Computed values

According to harmonic transition-state theory on optB88-vdW//rev-vdW-DF2, bond cleavage in Si₃H₈* to yield SiH₃SiH₂* and SiH₃* on the Si-terminated TiSi(210) slab (bulk cell with b < c < a) (remark: the same calculation in rev-vdW-DF2 missed its lab check on barriers; an adsorbate has partly split; it probably has a faster way to split) has a log10 k_fwd (s⁻¹) at 200 °C of 9.5, a log10 k_fwd (s⁻¹) at 300 °C of 10.0 and a log10 k_fwd (s⁻¹) at 400 °C of 10.4.
According to RPBE, aluminum incorporated on the ruthenium sublattice at the 35.4° asymmetric Σ27 boundary joining the (1 4̄ 1) and (1̄1 4̄ 5) faces of two CsCl-type RuAl grains (lowest arrangement found, 3.53 antisite atoms per nm²) (remark: not checked against measurements) has an average segregation energy per antisite atom relative to a substitutional site in bulk RuAl (negative if bound) of -0.96 eV.
At the RPBE level, Ge at the Σ7 (21-30)[0001] symmetric tilt grain boundary in hcp Ru (one solute atom per 0.61 nm²) (remark: only its sign in r2SCAN was checked against measurements; the host has moments that may be an artifact) shows a Rice-Wang change in work of separation per solute atom, solute at its most stable site on either fracture surface (negative if embrittling) of -1.16 eV.
At the r2SCAN + T-matrix and Boltzmann transport level, a Cu-on-Al substitution (Cu_Al) in B3 AlAs (charge -2, no free-carrier scattering) (remark: this method missed its lab check on dopants that give free carriers; the defect's scattering is probably a little low) shows a n_defect for a 10% reduction in κL at room temperature of 3.9e+18 cm⁻³ and a n_defect for a 50% reduction in κL at room temperature of 5.9e+19 cm⁻³.